Calculations on CaRh2Ga2 (space group P4/mbm, no. 127) with DFT-r2SCAN yield a rhodium 4d occupation number per atom of 8.5, a DOS-weighted average of E − EF over occupied Rh 4d states of -2.55 eV, a gallium 4s occupation number per atom of 1.1, a DOS-weighted average of E − EF over occupied Ga 4s states of -7.27 eV, a gallium 4p occupation number per atom of 2.2 and a DOS-weighted average of E − EF over occupied Ga 4p states of -3.64 eV.
Calculations on MnNiRuZn (space group P4mm, no. 99) with DFT-r2SCAN yield a density of states at the Fermi energy of 0.64 per eV per atom.